Simulation summary

Compound, Case, Theory, Remark, Result
reaction Mo(N(CH3)2)4(g) + 2 SiH3CH3(g) → MoSi2(s) + 2 HN(CH3)2(g) + 2 CH3NCH2(g) + 2 H2(g) + 2 CH4(g), -, ωB97M-V with measured sublimation enthalpies and rev-vdW-DF2's formation energy of the solid, this method missed its lab check, reaction enthalpy ΔH at T = 298 K -2.35 eV
"fluorine-modified In₂O₃(111) (bixbyite, bare starting surface, 6.8 substitutions/nm², each replacing one O with 2 F)", 1.78 nm² cell, RPBE//r²SCAN+rVV10, "a rebuilt layer, which a real surface needn't reach", "shift of the vacuum level from the unmodified surface, relative to the potential deep in the slab 0.85 eV"
Nb in place of Ti at the 180° domain wall on (100) in tetragonal BaTiO3, "with a and b clamped to SrTiO3, charge +1, defect at (0.5, 0.5, 0.5) of the non-polar parent's cell, one defect per 65 Å² of wall", r²SCAN on r²SCAN+rVV10 geometries, "not checked against measurements; uncorrected for its images' field, which can attract the wall", "binding energy of the defect to the domain wall, positive for attraction 0.003 eV; absolute value of the defect energy difference between the two domains 0.000 eV"
amorphous In-Ga-Zn oxide (In:Ga:Zn = 2:1:2), metal atom (of those within 4 Å) whose 1s level changes most at an O vacancy (charge +2), HSE06 ΔSCF on r²SCAN geometries, not checked against measurements; a learned potential made the glass; some sites include a lasting rearrangement of the glass, "intersite spread in the chemical shift of the In 3d photoelectron binding energy (1σ, restricted to the 9 sites where that atom is In) 0.25 eV; intersite spread in the chemical shift of the Zn 2p photoelectron binding energy (1σ, restricted to the 5 sites where that atom is Zn) 0.58 eV"
dissociation step cyclo[CH₂CHCHCHCHCH]_ads → C₆H₆_ads + H_ads on the Ir(111) slab, -, harmonic transition-state theory on rev-vdW-DF2, this method missed its lab check on barriers, "200 °C forward rate constant, log10(k/s⁻¹) 9.3; 300 °C forward rate constant, log10(k/s⁻¹) 9.9; 400 °C forward rate constant, log10(k/s⁻¹) 10.4; log10(k_rev/s⁻¹) at 300 °C, per site at unit coverages 4.9"
O₂ on the Sc/Si-terminated ScSi(010) surface (c < a < b setting), -, RPBE//rev-vdW-DF2, the same calculation in rev-vdW-DF2 missed its lab check; the program warned about an electronic state, energy of adsorption (negative = exothermic) -3.43 eV; reaction energy of formation from gaseous H₂O and gaseous H₂ 1.29 eV
"hydrogenated amorphous silicon carbonitride (a-SiCN:H, 21 at.% H, Si₄₆N₃₂C₂₆H₂₈ cell)", "one NH3 molecule, at one cell's bottleneck, in a ring of 9 Si, 4 C and 5 N atoms, centred 1.39 Å from the nearest atom of the undisturbed glass, closest contact H to H 1.69 Å", PBE0-D3(BJ) on r²SCAN+rVV10 geometries, "not checked against measurements; the glass is a bond-switching model; for the intact gas, which may also react with the glass", energy barrier for permeation from the gas phase to the highest saddle point on the most favourable path through the glass 1.71 eV; Ea for diffusion (highest transition state on the easiest route through the glass vs. the most stable site) 2.28 eV
Si(100) (2×1) reconstructed surface with every dimer atom capped by one H, "MoCl5 adsorbed, 1.18 nm² cell", r²SCAN+rVV10, -, "shortest adsorbate–surface Mo–H distance (Mo of the adsorbate, H of the surface) 1.95 Å; maximum Mo-Cl bond strain in the molecule on adsorption 4 %"
(0001) surface of β-Si₃N₄ with NH₂ and NH coverages of 6.0 and 6.0 nm⁻², "C atom (in C6O6W; bonded to O and W; one of 5 alike) of reacted W(CO)6 (turned into C6H2NO6W (with NH2 from the slab, on Si)), coverage 0.67 per nm²", HSE06 ΔSCF on r²SCAN+rVV10 geometries, "its lab check passed, but had no case like this; other products may be lower", C 1s XPS peak position on a binding-energy scale zeroed at the adsorbate-free surface's vacuum level and calibrated with one measured line 291.14 eV
reaction CH3C(CH2)CH2* → tmm* + H* on Mo/N-terminated β-Mo2N(001), tmm: trimethylenemethane, harmonic transition-state theory on RPBE//rev-vdW-DF2, -, "200 °C forward rate constant, log10(k/s⁻¹) 8.1; 300 °C forward rate constant, log10(k/s⁻¹) 8.9; 400 °C forward rate constant, log10(k/s⁻¹) 9.5"
gaseous Ru(CO)2(NMe3), name: dicarbonyl(trimethylamine)ruthenium, ωB97M-V//ωB97X-D3(BJ), not checked against measurements, adiabatic electron affinity EA_ad 0.42 eV
clean Al-adatom AlN(0001)-(2×2) surface, "reaction AlCH3(g) → AlCH3* (adsorption of a growth species), 1.00 nm² cell", HSE06-D3(BJ)//r²SCAN+rVV10, not checked against measurements, Ead (< 0 for a bound adsorbate) -3.21 eV
gaseous AlBr2I⁺, "doublet, cation of: dibromoiodoaluminium", ωB97X-D3(BJ), -, highest Br Hirshfeld spin population 0.28; Hirshfeld ρs(I) 0.71
the intermediate in the aqueous cleavage of the Si-O bond of Si(OSiH3)2(CH3)-OSiH3 (a cluster model of a low-k organosilicate) by H2PO4⁻, "3 further explicit waters, etchant at 1 mol/L, associative path; at this point: adduct", ωB97M-V/SMD//B3LYP-D4, -, Si(central)–O(leaving) Wiberg index 0.53; IAO partial charge of the central Si 1.76 e; leaving O atom charge (IAO) -1.02 e
a-GaZnO (Ga:Zn = 5:1), "Zn atom (neighbours O at 1.86, 1.89 and 1.91 Å; nearest metal Zn at 2.89 Å; 1.98 Å from the defect) at an O vacancy (charge +1; the missing O was bonded to 2 Ga and 2 Zn; nearest metals Ga at 1.8 Å, Zn at 2.0 Å, Zn at 2.2 Å, Ga at 2.3 Å and Ga at 3.2 Å)", LAK on r²SCAN geometries, a learned potential made the glass; this form is never the stable one in HSE06, site-projected s spin magnetisation (PAW sphere) 0.002 electrons; spin-up minus spin-down p occupancy of the atom's PAW sphere 0.017 electrons; local d spin magnetization in the PAW sphere 0.017 electrons
"short-circuited metal-insulator-metal stack (metal: Ni(111), insulator: wurtzite GaN(0001))", "8 cation planes thick, fcc Ni strained to fit the film, abrupt single-domain model", PBEsol with a finer k-mesh on r²SCAN+rVV10 geometries, "the same calculation in HSE06 missed its lab check; in GaN, electron barriers came out too high and hole barriers too low", Φn (P pointing away from the interface) 0.62 eV; electron barrier Φe at the interface with positive bound polarization charge 1.12 eV; hole Schottky barrier height with polarization pointing away from the interface 1.26 eV; p-type SBH (polarization into the interface) 0.77 eV